Ge1 Pd1 Se4 (P2/m) | r²SCAN+rVV10 | formation energy: -0.3 eV/atom
Cd1 Ga1 In1 O6 Si1 (R3) | SCAN | mean electron effective mass: 0.25 m_e
C1 Ga2 Ti6 (P4/mmm), uniaxial [001] strain of -2% | r2SCAN (remark: without LO-TO splitting) | highest zone-center phonon frequency: 688 cm-1
Hg3 S1 Se2 Te1 Zn1 (Cm) | TPSSh | calculated band gap: 0.3 eV